AlInGe2O7 (Imma) by PBEsol (remark: doubtful: the cell and its end members may not have kept one structure) => mixing enthalpy with respect to Fd-3m In2Ge2O7 and Fd-3m Al2Ge2O7 -4.531 meV atom⁻¹
AlIn3Ge4O14 (R-3m) by TM (remark: doubtful: the cell and its end members may not have kept one structure) => mixing enthalpy with respect to Fd-3m In2Ge2O7 and Fd-3m Al2Ge2O7 -6.441 meV atom⁻¹
rhombohedral Al3InGe4O14 (R-3m) by TM (remark: doubtful: the cell and its end members may not have kept one structure) => mixing enthalpy with respect to Fd-3m In2Ge2O7 and Fd-3m Al2Ge2O7 -1.541 meV atom⁻¹